Simulation summary

triclinic Li4Fe5MoO10 [No. 2] by r²SCAN+U -> density ρ 4.94 g/cm^3, energy above the convex hull of competing phases 31 meV atom⁻¹
hexagonal Mg2NiSi [No. 194] by DFT-PBE -> density ρ 3.52 g/cm^3, cohesive energy per atom 3.37 eV/atom, N(EF) 0.39 per eV per atom
tetragonal Cs2CaCl4 [No. 139] by DFT-r2SCAN -> density ρ 2.97 g/cm^3, energy above the convex hull of competing phases -2 meV atom⁻¹, cohesive energy per atom 3.76 eV/atom
tetragonal YbBrF [No. 129] by DFT-r2SCAN -> density ρ 7.35 g/cm^3, energy above the convex hull of competing phases -49 meV atom⁻¹
TmIr3B2 [P6/mmm] by DFT-PBE -> density ρ 15.83 g/cm^3, energy above the convex hull of competing phases -39 meV atom⁻¹, N(EF) 0.33 per eV per atom
orthorhombic BaEr2NiO5 [No. 71] by DFT-PBE -> density ρ 8.29 g/cm^3, energy above the convex hull of competing phases 93 meV atom⁻¹
tetragonal Na3AuO2 [No. 136] by DFT-r2SCAN -> density ρ 4.65 g/cm^3, energy above the convex hull of competing phases -44 meV atom⁻¹, cohesive energy per atom 3.26 eV/atom
monoclinic B2SeS [No. 10] by r²SCAN+rVV10 -> density ρ 3.67 g/cm^3, energy above the convex hull of competing phases 19 meV atom⁻¹, cohesive energy per atom 4.92 eV/atom
tetragonal YNp2CN2 [No. 129] by DFT-r2SCAN -> density ρ 10.82 g/cm^3, cohesive energy per atom 6.24 eV/atom, N(EF) 0.49 per eV per atom
1T-PtS2 by r²SCAN+rVV10 -> density ρ 7.68 g/cm^3, energy above the convex hull of competing phases -99 meV atom⁻¹, cohesive energy per atom 4.54 eV/atom; vs lab value: density = 7.85 g/cm³ (300 K), cohesive energy = 4.25 eV per atom (heats of formation)
hexagonal K2NaP [No. 194] by LAK -> density ρ 1.85 g/cm^3, energy above the convex hull of competing phases -25 meV atom⁻¹
monoclinic CsTlHfO3 [No. 12] by DFT-r2SCAN -> density ρ 7.06 g/cm^3, energy above the convex hull of competing phases 30 meV atom⁻¹, cohesive energy per atom 5.38 eV/atom
orthorhombic Be2AlB [No. 63] by DFT-r2SCAN -> density ρ 2.55 g/cm^3, energy above the convex hull of competing phases 127 meV atom⁻¹, cohesive energy per atom 4.28 eV/atom, N(EF) 0.16 per eV per atom
brucite Mg(OH)2 [No. 164] by vdW-DF3-opt2 -> density ρ 2.41 g/cm^3, energy above the convex hull of competing phases -17 meV atom⁻¹; vs lab value: density = 2.4 g/cm³ (brucite)
tetragonal Rb2NaPrAs2 [No. 115] by DFT-r2SCAN -> density ρ 3.92 g/cm^3, energy above the convex hull of competing phases 1 meV atom⁻¹
monoclinic SbBO3 [No. 7] by r²SCAN+D4 -> density ρ 4.33 g/cm^3, energy above the convex hull of competing phases 72 meV atom⁻¹